Computed values

1. ScTeY (P4/nmm, #129): PBEsol (remark: doubtful: the average over energy may be far from the value at the Fermi level itself, and can even change the other way) density of states N(E) averaged over approximately E$_{F}$ ± 0.2 eV 0.907 states/eV per atom
2. Al$_{3}$Cu$_{2}$Ru (P$\bar{3}$m1, #164): r²SCAN+SOC density of states N(E) averaged over approximately E$_{F}$ ± 0.2 eV 0.293 states/eV per atom
3. YAuZn2Ge (I4mm): vdW-DF-C09 density of states N(E) averaged over approximately E$_{F}$ ± 0.2 eV 0.290 states/eV per atom
4. Zr5TaIr2 (P-4m2), on the lattice of Ti5TaIr2: AM05 density of states N(E) averaged over approximately E$_{F}$ ± 0.2 eV 0.856 states/eV per atom
5. Al$_{4}$Cu (I4/mmm, #139): SCAN density of states N(E) averaged over approximately E$_{F}$ ± 0.2 eV 0.326 states/eV per atom
6. AuCaGe$_{2}$Pd (I$\bar{4}$m2, #119): optB88-vdW density of states N(E) averaged over approximately E$_{F}$ ± 0.2 eV 0.449 states/eV per atom
7. Cu$_{2}$Eu$_{2}$GeSi (P$\bar{6}$m2, #187), same cell size and shape as Ca$_{2}$Cu$_{2}$SiGe: r2SCAN (remark: doubtful: it relaxed to a cell whose proportions differ from the given one's by over 8%) density of states N(E) averaged over approximately E$_{F}$ ± 0.2 eV 1.784 states/eV per atom, spin polarisation in the vicinity of the Fermi level 76.75 %, maximum local spin moment 6.713 Bohr magnetons
8. ScNb5 (Cmmm): vdW-DF-cx density of states N(E) averaged over approximately E$_{F}$ ± 0.2 eV 1.573 states/eV per atom
9. Pd$_{2}$PtV (P4/mmm, #123), biaxially strained by -0.8% in the (100) plane: HSE06 density of states N(E) averaged over approximately E$_{F}$ ± 0.2 eV 0.407 states/eV per atom, spin polarisation in the vicinity of the Fermi level 30.59 %, maximum local spin moment 1.709 Bohr magnetons, total energy per atom referenced to zero strain 1.773 meV/atom, average in-plane stress (tensile positive) -2.371 GPa
10. Cu$_{5}$Ga (Cmmm, #65): r²SCAN-L density of states N(E) averaged over approximately E$_{F}$ ± 0.2 eV 0.314 states/eV per atom
11. La2Cu2Sn (Cmmm): LDA density of states N(E) averaged over approximately E$_{F}$ ± 0.2 eV 0.755 states/eV per atom
12. white tin (Sn): TM density of states N(E) averaged over approximately E$_{F}$ ± 0.2 eV 0.442 states/eV per atom, avg. Fermi velocity v$_{F}$ 13.09 10⁵ m/s